DFT results

At the DFT (PBEsol) level, H$_2$CdGeO$_4$ (space group Pm) (remark: doubtful) shows a minimum first-shell distance around Cd of 2.212 angstrom.